Within DFT-LDA, HfSiC₂ [P6₃mc] is found to have a formation enthalpy of -0.05 eV atom⁻¹.

In₄BP₅ [I4̄m2] was studied in r²SCAN+rVV10 (remark: doubtful: it includes the strain energy of another functional's geometry), where its formation enthalpy equals -0.13 eV atom⁻¹.

Within r²SCAN+D3(BJ)-ATM, YInV₂O₈ [I4̄] (remark: without LO-TO splitting) is found to have a highest Γ-point phonon frequency of 841 cm⁻¹.

Within PBEsol+U, Gd3GaO6 [R3] is found to have a largest local magnetic moment (spin contribution) of 6.853 μB.